Formula  Space group  System  Theory  Remark  Result
In2CdGa5Se6S2  R3m  close pair  HSE06+D3(BJ)  -  calculated largest energy gap near the Fermi level 1.383 eV; calculated E_LUMO − E_HOMO 1.383 eV
PtCu3(100) surface  I4/mmm  7.4 Å slab  DFT (r2SCAN)  -  surface formation energy 1.8 J m-2
Cu2CdSnTe4  I-42m  Pt substituting for Cd, 1 in 4  DFT (PBEsol)  -  energy of substitution 0.9 eV
Cd2SnO4  Pbam  Li substituting for Cd, 1 in 8  hybrid DFT (HSE06)  doubtful: it includes the strain energy of another functional's geometry  energy of substitution 0.9 eV
Mg4La4Zn3CdIn4  P-43m  -  DFT (PBEsol)  -  bulk modulus B 55 GPa
V5Ru6Zn  Cmmm  -  DFT-LDA  -  density of electronic states g(E) within roughly 0.4 eV on either side of the Fermi level 1.103 states/eV per atom
Sr2MnReSi2  P-4m2  -  DFT (r2SCAN)  -  mass density 5.194 g/cm3; mean nearest-neighbour distance 2.699 angstrom; avg. distance from Mn to its 4 NNs 2.438 angstrom; avg. distance from Re to its 4 NNs 2.438 angstrom
Mg5Cu  P-62m  (10-10) surface, 9.2 Å film  rVV10  doubtful: it includes the strain energy of another functional's geometry  surface formation energy 0.9 J m-2
Al5P3As2  Cm  -  hybrid DFT (HSE06)  -  cell parameter a 13.03 angstrom; cell length b 3.930 angstrom; cell length c 9.625 angstrom; mass density 2.925 g/cm3; mean nearest-neighbour distance 2.389 angstrom; lattice angle β of the conventional cell 119.5 deg
Hf4GaAlN2  Amm2  -  DFT (r2SCAN)  -  cell parameter a 14.02 angstrom; cell length b 3.187 angstrom; cell length c 5.518 angstrom; mass density 11.30 g/cm3; mean nearest-neighbour distance 2.397 angstrom; avg. distance from Ga to its 12 NNs 3.025 angstrom
TiSiO4  P21/c  -  hybrid DFT (HSE06)  -  cell parameter a 5.194 angstrom; cell length b 4.380 angstrom; cell length c 5.153 angstrom; mass density 4.321 g/cm3; mean nearest-neighbour distance 1.792 angstrom; lattice angle β of the conventional cell 113.4 deg
CsCaMnCl6  C2  (100) surface, 3.5 Å film  DFT (PBEsol)  -  maximum local spin moment 3.402 μB